According to PBEsol, W2MoSi6 (100) (Fmmm) (9.1 Å film) has a surface energy of 2.51 J/m2.
According to LDA, the (100) surface of MgZn4O5 (C2/m) (17.4 Å film) (remark: doubtful: it includes the strain energy of another functional's geometry) has a surface energy of 2.68 J/m2.
According to PET-OMat-S (machine-learned potential), hexagonal close-packed nickel (11-20) (7.5 Å film) has a surface energy of 2.38 J/m2. Experimentally, Ni (Fm-3m) has a mean surface energy of 1.82 J/m².
According to r2SCAN, Ti2CN (010) (C2/m) (7.5 Å film) (remark: doubtful: it includes the strain energy of another functional's geometry) has a surface energy of 3.43 J/m2.
At the r2SCAN level, chalcopyrite cadmium tin arsenide (110) (4.3 Å film) shows a surface energy of 0.48 J/m2.
At the PBE level, the (100) surface of Sr2CoReO6 (I4/m) (11.2 Å film) (remark: not the ground state) shows a surface energy of 0.88 J/m2.
According to PET-OMAD-S (machine-learned potential), the (100) surface of MoCoNiCu (I-4m2) (3.6 Å film) has a surface energy of 2.33 J/m2.
At the PET-MAD-S 1.6 (machine-learned potential) level, ferroelectric sodium nitrite (110) (11.9 Å film) shows a surface energy of 0.17 J/m2.
According to PET-OMat-S (machine-learned potential), CoNiB (010) (Ima2) (9.8 Å film) has a surface energy of 2.88 J/m2.
At the PBEsol level, Pb2CGe (11-20) (R3m) (8.1 Å film) (remark: doubtful: the cells may differ in a second way, such as a distortion that only some of them made, so their differences needn't come from the stated change) shows a surface energy of -0.04 J/m2.
According to r2SCAN, InGaAl2P4 (010) (Cm) (7.9 Å film) (remark: doubtful: it includes the strain energy of another functional's geometry) has a surface energy of 0.89 J/m2.
At the MACE-MPA-0 (machine-learned potential) level, chalcopyrite silver gallium sulfide (110) (I-42d) (8.2 Å film) shows a surface energy of 0.35 J/m2.
According to MACE-MPA-0 (machine-learned potential), TiGeSi (100) (Fdd2) (3.7 Å film) has a surface energy of 1.54 J/m2.
At the rigid-ion Morse (force field) level, a (001) slab of cassiterite (tin dioxide) (8.1 Å film) shows a surface energy of 2.57 J/m2.
According to MEAM (force field), the (110) surface of MnFe2Co (P4mm) (7.9 Å film) has a surface energy of 1.97 J/m2.
At the MACE-MPA-0 (machine-learned potential) level, InAlO3 (11-20) (R3m) (8.1 Å film) shows a surface energy of 1.12 J/m2.
According to PBE, CuSn4 (110) (Ccce) (5.7 Å film) has a surface energy of 0.34 J/m2.
At the MACE-MPA-0 (machine-learned potential) level, Li2TaNbO6 (010) (Amm2) (10.0 Å film) shows a surface energy of 0.31 J/m2.
According to SevenNet-0 (machine-learned potential), Ga3Al2AsSb4 (010) (Cm) (6.4 Å film) has a surface energy of 0.40 J/m2.
According to PBE, MoSi2C3 (010) (Imm2) (14.4 Å film) (remark: doubtful: it includes the strain energy of another functional's geometry) has a surface energy of 1.57 J/m2.
According to r²SCAN+rVV10, rocksalt cesium chloride (110) (Fm-3m) (4.9 Å film) (remark: doubtful: it includes the strain energy of another functional's geometry) has a surface energy of 0.24 J/m2.
At the PBE level, the (10-10) surface of δ-Ni2Al3 (P-3m1) (7.0 Å film) shows a surface energy of 2.13 J/m2.
According to PBE, TiWTaC3 (11-20) (P3m1) (9.2 Å film) (remark: doubtful: it includes the strain energy of another functional's geometry) has a surface energy of 3.04 J/m2.
At the PBEsol level, FeSi-type AuBe (001) (4.7 Å film) shows a surface energy of 1.24 J/m2.
According to PBE, ScZrGa2 (110) (Pmmm) (4.8 Å film) (remark: doubtful: it includes the strain energy of another functional's geometry) has a surface energy of 1.29 J/m2.
According to PBE, titanium dioxide (001) (Pnma) (18.1 Å film) has a surface energy of 0.73 J/m2. When TiO2 (rutile, P42/mnm) is measured, the mean surface energy is 2.2 J/m² (calorimetry).
According to r2SCAN, KYS2 (11-20) (R-3m) (4.1 Å film) has a surface energy of 0.59 J/m2.
According to PET-OMAD-S (machine-learned potential), NaLaGa8 (010) (C2/m) (6.6 Å film) has a surface energy of 0.68 J/m2.
According to PBEsol, the (11-20) surface of In4NAs3 (R3m) (4.1 Å film) (remark: doubtful: it includes the strain energy of another functional's geometry) has a surface energy of 0.38 J/m2.
According to PET-MAD-S 1.6 (machine-learned potential), the (11-20) surface of Pb2SSe (R-3m) (6.4 Å film) has a surface energy of 0.61 J/m2.
At the r2SCAN level, Mn2SiGe (100) (P21) (13.8 Å film) (remark: doubtful: it includes the strain energy of another functional's geometry) shows a surface energy of 1.35 J/m2.
According to PBE+D3, the (110) surface of CdO (Fm-3m) (6.7 Å film) has a surface energy of 1.43 J/m2. In experiments on CdO (Fm-3m), the mean surface energy is 0.5 J/m² (rough surface enthalpy from heat of dissolution of powder, heat of solution calorimetry).